r2SCAN ΔSCF on r2SCAN+rVV10 geometries run on (111) surface of iridium with 25% of its fcc hollows occupied by oxygen in a 2×2 superstructure, surface Ir atom (bonded to O and 9 Ir, and to Cl of the adsorbate; 1.2 Å below the adsorbate-free surface's top heavy atom) beside reacted MoOCl4 (split into Cl3MoO (on Ir and O) and Cl (on Ir)), at a coverage of 0.98/nm² (remark: its lab check passed, but had no case like this; other products may be lower) finished: BE(Ir 4f7/2) relative to the Fermi edge with single-line experimental calibration = 60.73 eV, Ir 4f7/2 chemical shift referenced to the substrate's own Ir 4f7/2 line = -0.08 eV, initial-state Ir 4f7/2 chemical shift referenced to the substrate signal = -0.05 eV, core-hole screening contribution to the Ir 4f7/2 BE shift relative to the substrate signal = -0.03 eV